Calculated properties

Neutral antisite Au on the Zn sublattice (Au_{Zn}) in cubic AuLiZn₂ (Fm3̄m, cubic) (32 atoms per supercell) was studied in r2SCAN+D4, where its density of states within about 0.4 eV of the Fermi level equals 0.254 states/eV per atom. Within PBEsol, the (110) surface of GeNiSi (F-43m) (3.9 Å film) is found to have a work function of 4.56 eV. As measured, Tl3AsSe3 (R3m) has a band gap of 1.3 eV. rhombohedral Tl₃AsSe₃ (R3m, rhombohedral) was studied in revPBE, where its calculated smallest direct gap equals 0.430 eV. The (001) surface of Ni3Ga2Sb2 (C2/m) (15.4 Å film) was studied in MACE-MPA-0 (machine-learned potential), where its surface energy equals 0.65 J/m². In the lab, HfO2 (monoclinic, P21/c) shows a band gap of 6.0 eV (approximate). Within AM05, rutile HfO2 (P42/mnm) is found to have a calculated band gap of 3.92 eV. Within PBE, tetragonal Mg₂CdPbF₈ (I4/mmm, tetragonal) is found to have a hole mass (harmonic mean over directions) of 2.608 m_e. Within PBEsol, a sheet of Hf2Zr2TeS4Se3 is found to have a mean distance to the nearest neighbour of 2.582 Å, a height between the outermost atoms of 3.446 Å, a lattice constant a of 3.673 Å, a lattice constant b of 12.79 Å, a mean distance from S to its 3 nearest neighbours of 2.533 Å and a mean distance from Te to its 3 nearest neighbours of 2.904 Å. As measured, InSb (zincblende, F-43m) has an electron affinity of 4.69 eV (300 K). Within revTPSS, the (112̄0) face of wurtzite InSb (P6₃mc, hexagonal) (9.2 Å thick layer) is found to have an electron affinity of 3.70 eV. The (100) surface of LuNi2B2C (I4/mmm) (3.4 Å film) was studied in AM05, where its density of states within about 0.2 eV of the Fermi level equals 0.518 states/eV per atom. Within PW91, the (110) surface of TiZrC2 (P4/mmm) (11.4 Å film) is found to have a density of states within about 0.2 eV of the Fermi level of 0.210 states/eV per atom. Within PBEsol, Zr incorporated on the Ti sublattice (Zr_{Ti}) in cubic Ba₂TiRuO₆ (Fm3̄m, cubic) (1/4 substitution) is found to have a substitution energy of -0.60 eV. A two-dimensional crystal of hexagonal In₂SeS (P6₃mc, hexagonal) (2L) was studied in PBE+D3(BJ) (remark: doubtful), where its ionization energy equals 5.71 eV. Within PBEsol0, the (001) face of insoluble anhydrite (CaSO₄) (10.5 Å thick layer) is found to have an electron affinity of 0.81 eV. orthorhombic NiPd₃Pt₂Si₃ (Amm2, orthorhombic) was studied in SevenNet-l3i5 (machine-learned potential), where its formation energy equals -0.71 eV per atom. A two-dimensional crystal of VSnSeS₃ was studied in PBE, where its magnetic moment equals 0.12 μB per atom. rhombohedral FeNiAs₄ (R3̄m, rhombohedral) was studied in PBEsol, where its density of states within about 0.2 eV of the Fermi level equals 0.580 states/eV per atom. Within r2SCAN+D3(BJ), In3Ga3P3SbAs2 (Cm) (remark: doubtful: it includes the strain energy of another functional's geometry) is found to have a formation energy of -0.30 eV per atom. The (001) surface of MnGe (P213) (6.9 Å film) was studied in RPBE, where its magnetic moment equals 0.98 μB per atom. Within LDA (VWN), monoclinic W₂SSe₃ (P2/m, monoclinic) is found to have a calculated band gap of 0.76 eV. S incorporated on the N sublattice (S_{N}) (site 2 of 2) in monoclinic Ta₅NbN₃ (Cm, monoclinic) (1/9 substitution) was studied in r2SCAN, where its density of states within about 0.4 eV of the Fermi level equals 0.429 states/eV per atom. Measurements on undoped GeO2 (hexagonal, quartz type, P3121) find a band gap of 6.6 eV. Al incorporated on the Ge sublattice (Al_{Ge}) in hexagonal GeO₂ (11.1% Al doping) was studied in r2SCAN0, where its calculated widest gap near the Fermi level equals 4.454 eV, its calculated gap between filled and empty levels equals 1.592 eV, its net spin moment of the cell equals 1 μB and its largest spin moment on one atom equals 0.389 μB. Within rSCAN, a two-dimensional crystal of β-MgCl₂ (P3̄m1, trigonal) (4L) is found to have an ionization energy of 8.46 eV. In experiments on SnO2 (P42/mnm), the band gap is 3.5 eV (approximate). trigonal SnO₂ (P3₁21, trigonal) was studied in LDA, where its calculated band gap equals 1.74 eV. Within r2SCAN, Ta incorporated on the Hf sublattice (Ta_{Hf}) (site 2 of 2) in trigonal Hf₂ZrSe₃Te₃ (P3m1, trigonal) (1/8 substitution) (remark: doubtful: it includes the strain energy of another functional's geometry) is found to have a substitution energy of 2.28 eV. Within PBE, monoclinic Ga₃Al₂As₂P₃ (Cm, monoclinic) (remark: doubtful: the cell isn't fully relaxed) is found to have an electron effective mass of 0.10 electron masses. The (112̄0) face of trigonal In₃NP₂ (P3m1, trigonal) (3.9 Å thick layer) was studied in HSE06, where its ionization energy equals 6.01 eV. Li incorporated on the Cu sublattice (Li_{Cu}) in tetragonal CuO (P4₂/mmc, tetragonal) (1/16 substitution) was studied in MACE-MPA-0 (machine-learned potential), where its substitution energy equals -2.08 eV. I incorporated on the Te sublattice (I_{Te}) (site 6 of 7) in monoclinic Bi₂Sb₄Se₂Te₇ (Cm, monoclinic) (14.3% I doping) was studied in PBEsol, where its lattice constant a equals 23.00 Å, its lattice constant b equals 4.235 Å, its lattice constant c equals 10.18 Å, its mean distance from the doped site to its 3 nearest neighbours equals 3.249 Å and its change in volume per atom equals 2.684 %. A (100)-oriented film of Pd₂GaSb (thickness ≈ 7 Å, indices referred to the ordered cell) was studied in PBEsol, where its calculated band gap equals 0.00 eV. Within PBE, B2 CoAl (Pm-3m) is found to have a density of states within about 0.2 eV of the Fermi level of 0.385 states/eV per atom and a mean Fermi velocity of 3.398 10⁵ m/s. orthorhombic Co₂PtTiAl₄ (Amm2, orthorhombic) was studied in WC, where its density of states within about 0.4 eV of the Fermi level equals 0.674 states/eV per atom. The (110) surface of Cs (Fm-3m) (16.1 Å film) was studied in MACE-MPA-0 (machine-learned potential), where its surface energy equals 0.00 J/m².